Formula & Space group & Case & Method & Remark & Result \\
\hline
gas-phase reaction Ga(tBu)Cl2 → GaHCl2 + Me2C=CH2 & - & - & PBE0-D3(BJ) & not checked against measurements & reaction enthalpy ΔH$_{r}$ at T = 298 K 109.4 kJ mol⁻¹; ΔrS(298 K, 1 bar) 161 J/(mol K) \\
reactant-complex minimum on the gas-phase potential energy surface for HN(CH$_{3}$)$_{2}$ + Si(O)(OSiH$_{3}$)$_{3}$ → CH$_{3}$NHCH$_{2}$ + Si(OH)(OSiH$_{3}$)$_{3}$ & - & doublet; second reactant: a molecular model of a non-bridging oxygen, which is an Si-O radical; surface modeled: silica & PBE0-D3(BJ)//ωB97X-D3(BJ) & not checked against measurements & enthalpy relative to the separated reactants at 298 K -82.5 kJ mol⁻¹ \\
Si-H oxidation of SiHF$_{2}$-H by HO$_{2}$⁻(aq) & - & microsolvated by 3 additional H2O, c(etchant) = 1 mol/L, oxidation in multiple steps & DLPNO-CCSD(T)/CBS//B3LYP-D4 plus ωB97M-V/SMD solvation & this method missed its lab check; in ωB97M-V/SMD it lies below a neighboring minimum, so is no barrier from that side & G(TS2, 2 H transfers) − G(separated reactants) at 25 °C 14.7 kJ mol⁻¹ \\
an O vacancy with added H near the interface of amorphous HfO2 on amorphous InGaZn4O7 & - & 1.8 Å into the amorphous InGaZn4O7 from interface 1 & TASK & one site in one model; shallow levels aren't counted; the passivant doesn't stay bonded at the defect; includes a wider rearrangement of the stack & q(E$_{F}$ = E$_{VBM}$), a-InGaZn$_{4}$O$_{7}$ 3 e; q(E$_{F}$ = E$_{CBM}$), a-InGaZn$_{4}$O$_{7}$ 1 e \\
interstitial N at the coherent interface of C54 TiSi2(001) with O-terminated α-quartz SiO2(0001) & - & most stable interstitial site, one solute atom per 0.59 nm², matched at 1:1 surface cells, rotated by 0.1°, SiO2 strained by -2.9% and -3.4%, with a the shortest axis and c the longest & DFT-r2SCAN & not checked against measurements; an idealized interface, with no sites tried inside the SiO2 & E$_{segr}$ vs interstitial solute in bulk TiSi$_{2}$ (<0 = bound) -2.41 eV \\
the aqueous cleavage of the Si-O bond of Si(OH)3-OPO(OH)2 (a cluster model of phosphosilicate glass) by HF with H3O⁺ & - & 3 further explicit waters, etchant at 1 mol/L, its parts already together, associative path & DLPNO-CCSD(T)/CBS//B3LYP-D4 plus ωB97M-V/SMD solvation & this method missed its lab check & relative Gibbs energy of the post-reaction complex (25 °C, separated reactants as zero) -30.1 kJ mol⁻¹ \\
an isolated pair of neutral Cl and Tc atoms & - & lowest electronic state found, spin-unrestricted & scalar-relativistic r2SCAN & - & number of spin-up minus spin-down electrons with the atoms 0.6 Å apart 0.00; number of spin-up minus spin-down electrons with the atoms 0.7 Å apart 0.00; number of spin-up minus spin-down electrons with the atoms 0.8 Å apart 2; number of spin-up minus spin-down electrons with the atoms 0.9 Å apart 2; number of spin-up minus spin-down electrons with the atoms 1 Å apart 2; number of spin-up minus spin-down electrons with the atoms 1.1 Å apart 2 \\
surface reaction TaCl$_{5}$* + Si* → TaCl$_{4}$* + SiCl* on the Si-terminated TaSi$_{2}$(10-12) surface & - & - & RPBE//rev-vdW-DF2 & the barrier may be far too high, as the path may not begin at the reactant's lowest pose & activation energy E$_{a}$ (reference: reactants adsorbed separately) 1.01 eV \\
LuNi$_{4}$P$_{2}$ & P4$_{2}$/mnm & geometry optimized at the r²SCAN level & DFT-r2SCAN & - & average Fermi velocity 2.64 ×10⁵ m/s \\
monoclinic P21/c HfO$_{2}$ doped with 75% Zr on the cation sites & - & zero external stress, random alloy modelled by one Zr$_{24}$Hf$_{8}$O$_{64}$ SQS & r2SCAN+rVV10 & - & unit-cell angle β 99.2 deg; cell volume normalized per cation site 34.83 Å3 \\
isolated neutral Kr–Lu atom pair & - & lowest-energy electronic solution found, head-on encounter, energy as E$_{CM}$ & scalar-relativistic Hartree-Fock & not checked against measurements & distance of closest approach r$_{0}$ at E = 1 eV 2.713 Å; distance of closest approach r$_{0}$ at E = 3 eV 2.255 Å; distance of closest approach r$_{0}$ at E = 10 eV 1.870 Å; distance of closest approach r$_{0}$ at E = 30 eV 1.542 Å; distance of closest approach r$_{0}$ at E = 100 eV 1.198 Å; distance of closest approach r$_{0}$ at E = 300 eV 0.926 Å \\
amorphous gallium zinc oxide with an atomic Ga:Zn ratio of 1:1 & - & O atom (bonded to 2 Ga and 1 Zn; 3.52 Å from the defect) at an O vacancy (charge 0; the missing O was bonded to 2 Ga and 1 Zn; nearest metals Ga at 1.4 Å, Zn at 1.8 Å, Ga at 2.1 Å, Ga at 3.3 Å and Zn at 3.3 Å) & HSE06 on r2SCAN geometries & such values missed their lab check; a learned potential made the glass & ¹⁷O QCC (C_Q) 5.20 MHz \\
Al(C$_{2}$H$_{5}$)$_{3}$F adsorbate on the Al/Ir-terminated IrAl(110) facet & - & - & rev-vdW-DF2 & a bond is so stretched that an adsorbate may be little more than its pieces & minimum bond length from adsorbed-species aluminum to surface iridium 2.54 Å; d$_{min}$(Al_ads-Al_surf) 2.82 Å; minimum bond length from adsorbed-species carbon to surface iridium 2.27 Å; minimum bond length from adsorbed-species carbon to surface aluminum 2.54 Å; minimum bond length from adsorbed-species hydrogen to surface aluminum 2.03 Å; minimum bond length from adsorbed-species fluorine to surface aluminum 1.90 Å \\
amorphous Al$_{2}$O$_{3}$ with 7.2 OH groups/nm² & - & C atom (bonded to 2 H and 2 C; C-C 1.52 to 1.53 Å) of intact adsorbed butanal, θ = 0.90 nm⁻² & PBEsol ΔSCF on r2SCAN+rVV10 geometries & one small patch, and a learned potential made the glass; the surface is metastable, as it has a lower form & BE(C 1s) relative to E$_{vac}$ of the surface prior to adsorption (single-line experimental calibration) 291.09 eV \\
gaseous WCl5(NiPr2) & - & - & PBE0-D3(BJ) & - & closest W-Cl separation between the central atom and its ligands 2.301 Å; largest W-Cl separation between central W and a ligand Cl 2.337 Å; W-N bond length (central atom to ligand) 1.936 Å; intrinsic atomic orbital charge on the central W 1.41 e; atoms-in-molecules (AIM) charge of the central W atom 2.62 e \\
amorphous Ta$_{2}$O$_{5}$ with 4.7 OH/nm² & - & reaction OH* + BuPO3H2 → O2P(OH)Bu* + H2O (BuPO3H2 = butylphosphonic acid), 10 Pa gas pressure, 1.27 nm² cell & transition-state theory on HSE06-D3(BJ)//r2SCAN+rVV10 & r2SCAN+rVV10 missed its lab check on sticking probabilities; a higher saddle may lie on the way; a lower path may exist; one patch of a glass that a learned potential made; the slab has a lower form; with estimated vibrations & log10(net TOF / s⁻¹) at 150 °C, without competing reactions 2.6; log10(net TOF / s⁻¹) at 250 °C, without competing reactions 4.3; log10(net TOF / s⁻¹) at 350 °C, without competing reactions 4.3; log10(net TOF / s⁻¹) at 450 °C, without competing reactions 4.2 \\
partially F-terminated AlN(0001) (three F to every four top Al atoms) & - & Cl atom (bonded to Al of the surface) of reacted AlMe2Cl (split into C2H6Al (on Al and F) and Cl (on Al)), θ = 1.00 nm⁻² & r2SCAN ΔSCF on r2SCAN+rVV10 geometries & its lab check passed, but had no case like this; the slab has an unscreened polarization field; the slab's own field lowers the top's lines by roughly 0.55 eV against the substrate's; other products may be lower & BE(Cl 2p3/2) relative to E$_{vac}$ of the surface prior to adsorption (single-line experimental calibration) 204.63 eV \\
SiCl$_{2}$CH$_{2}$CHCH$_{2}$ adsorbate on the Co/Si-terminated CoSi$_{2}$(110) facet & - & - & rev-vdW-DF2 & - & minimum bond length from adsorbed-species carbon to surface silicon 1.91 Å; minimum bond length from adsorbed-species silicon to surface cobalt 2.23 Å; intra-adsorbate C–C bond length 1.53 Å; C–Si bond length in the adsorbate 1.90 Å; longest Si-Cl bond length in the adsorbate 2.21 Å \\
gaseous SiMe2(NiPr2) & - & name: (diisopropylamido)dimethylsilicon & ωB97M-V//ωB97X-D3(BJ) & - & energy of the optimised cation relative to the vertically ionised molecule -1.05 eV; energy change of the anion on relaxation from the neutral geometry -0.78 eV \\
gas-phase dissociative ionization e⁻ + Zr(NEtMe)4 → Zr(NEtMe)3⁺ (rearranged) + NEtMe + 2 e⁻ & - & - & ωB97M-V//ωB97X-D3(BJ) & not checked against measurements & E$_{th}$ (thermochemical, 0 K) 8.59 eV \\
bare (0001)-oriented ruthenium surface & - & C atom (in CH2; bonded to 2 H, and to 3 Ru of the surface) of the adsorbed product of the step Me* → CH2* + H* (earlier: Me is adsorbed alone), θ = 0.99 nm⁻² & PBEsol ΔSCF on r2SCAN+rVV10 geometries & not checked against measurements; the product may have lower forms & ΔE$_{B}$(C 1s) relative to C bound to 4 H in CH$_{4}$(g), with the adsorbate-free work function φ added to the Fermi-referenced E$_{B}$ -1.94 eV \\
amorphous mixed oxide of indium, gallium and zinc in the atomic proportions 4:2:3 & - & O atom (bonded to 2 In and 2 Zn; 2.98 Å from the defect) at interstitial H (charge +1; as a hydroxyl; nearest metals Zn at 2.2 Å, Zn at 2.6 Å, In at 2.6 Å, In at 2.7 Å and In at 2.8 Å) & DFT-r2SCAN & not checked against measurements; a learned potential made the glass; without the cell's charged background, about 0.2 eV higher per unit of positive charge; with the core hole its sign may differ & initial-state O 1s core-level shift (CLS) from the mean O binding energy in the defect-free film 0.35 eV; initial-state contribution to the O 1s binding energy shift, referenced to the same atom with no defect present 0.40 eV \\
antipolar o-ZrO$_{2}$ (Pbca) with 6.25% Gd cation substitution compensated by 1.56% vacancies on the O sublattice & - & epitaxially strained to the (001) plane of the polar phase at 0% biaxial strain, in its own lowest-energy orientation, single Zr$_{30}$Gd$_{2}$O$_{63}$ SQS & HSE06 on r2SCAN+rVV10 geometries & not checked against measurements; 4f levels left out & highest occupied level relative to that of the polar Pca2_1 film, aligned at the anions -0.11 eV; CBM position referenced to the CBM of the polar Pca21 film, using anion alignment -0.23 eV \\
amorphous SiO2 of ordinary density, built by bond switching & - & one NH3 molecule, at one cell's bottleneck, in a ring of 9 Si and 9 O atoms, centred 2.46 Å from the nearest atom of the undisturbed glass, closest contact H to O 2.33 Å, at the transition state & r2SCAN+rVV10 & the glass is a bond-switching model & 7th highest harmonic vibrational wavenumber of the guest in the rigid glass 400 1/cm; 8th highest harmonic vibrational wavenumber of the guest in the rigid glass 270 1/cm; 9th highest harmonic vibrational wavenumber of the guest in the rigid glass 240 1/cm; 10th highest harmonic vibrational wavenumber of the guest in the rigid glass 220 1/cm; 11th highest harmonic vibrational wavenumber of the guest in the rigid glass 190 1/cm \\
gas-phase dissociation EtCOOH⁺ → CH3CH2CO + OH⁺ & - & parent molecule: propionic acid & ωB97M-V//ωB97X-D3(BJ) & not checked against measurements & energy change on dissociation at 0 K 7.39 eV \\
gaseous InMe(CH2SiMe3) & - & name: methyl(trimethylsilylmethyl)indium & ωB97M-V//ωB97X-D3(BJ) & not checked against measurements & IP_ad 5.60 eV \\
gaseous TaCl2(OH)⁻ & - & doublet, anion of: dichloro(hydroxo)tantalum & B2GP-PLYP-D3(BJ)//ωB97X-D3(BJ) & - & electronic energy of the quartet relative to the doublet 0.34 eV \\
reaction 12 Al3Ti(s) + [Al(N(CH3)2)3]2(g) → 6 AlN(s) + 12 TiC(s) + 32 Al(s) + 18 H2(g) & - & - & optB88-vdW//rev-vdW-DF2 & this method missed its lab check, putting depositions too far uphill & ΔE$_{rxn}$ (electronic) -14.06 eV; free energy change of the reaction at 200 °C, 1 bar of each gas -27.90 eV; free energy change of the reaction at 300 °C, 1 bar of each gas -29.91 eV; free energy change of the reaction at 400 °C, 1 bar of each gas -31.94 eV \\
wz-AlN:Mg,V with 25% Mg and 12.5% V as percentages of all cation sites & - & σ = 0, monodomain, single SQS configuration, Al$_{30}$Mg$_{12}$V$_{6}$N$_{48}$ & r2SCAN+rVV10 & the gap is narrow, which makes responses unsure & electronic (clamped-ion) part of the piezoelectric coefficient e33 -0.55 C/m²; ion-relaxation contribution to e33 2.27 C/m²; C33 (clamped-ion) 399 GPa \\
the Si-terminated fluorite CoSi2(111) / CsCl-type RhAl(110) junction & - & listed from the bottom up, strained by up to 2%, each crystal's close-packed rows turned from the last one's by 9° & RPBE & the same calculation in r2SCAN missed its lab check; an idealized interface & work of adhesion (W$_{adh}$) between the lower CoSi$_{2}$ slab and the upper RhAl slab 2.06 J m-2 \\
gaseous Ir(acac)(C4H6)⁻ & - & doublet, anion of: (acetylacetonato)(butadiene)iridium & ωB97X-D3(BJ) & - & zero point energy (ZPE) 5.420 eV \\
hydrogenated amorphous silicon carbonitride (SiCN:H) with 39% H (modelled as Si36N22C28H54) & - & reaction Si-C + CH3OH → Si-OCH3 + H-C of one molecule with one Si-C bond, at one 1.9 Å bond picked as typical, with the attacked Si bonded to 1 N and 3 C, and the leaving C to 1 H and 3 Si at angles of 104°, 110° and 121° to the bond & r2SCAN+rVV10 & the glass is a bond-switching model & calculated band gap at Γ of the host cell before the molecule is added 3.89 eV; calculated E$_{g}$(Γ) of the cell in the reactant complex 3.95 eV; calculated E$_{g}$ (Γ point, TS) 3.73 eV; calculated band gap E$_{g}$ of the simulation cell (Γ point, product) 3.55 eV \\